spinel MgIn2O4 (space group Fd-3m) | DFT-r2SCAN | bulk modulus: 148 GPa
Zr4C3N (space group R-3m) | DFT-r2SCAN | bulk modulus: 237 GPa
RbLaO2 (space group R-3m) | DFT-r2SCAN | bulk modulus: 71 GPa
MgCdZn2Te4 (space group I-4) | DFT-r2SCAN | bulk modulus: 44 GPa
LaTe3 (space group Cmcm) | r2SCAN+D4 | bulk modulus: 40 GPa
CuHg2GaTe4 (space group I-42m) | r2SCAN+rVV10 | bulk modulus: 49 GPa
BiIn2Te3 (space group P-3m1) | r2SCAN+rVV10 | bulk modulus: 43 GPa
Mg30ZnSnO32 (space group P4/mmm) | r2SCAN+U | bulk modulus: 163 GPa
Ba2CuF6 (space group Cmce) | r2SCAN+U | bulk modulus: 60 GPa
Ga2Sn2Se5 (space group Pna2_1) | DFT-r2SCAN | bulk modulus: 24 GPa
Co3AlSi5 (space group C2/c) | DFT-r2SCAN | bulk modulus: 181 GPa
BiSb7Te12 (space group C2/m) | r2SCAN+rVV10 | bulk modulus: 31 GPa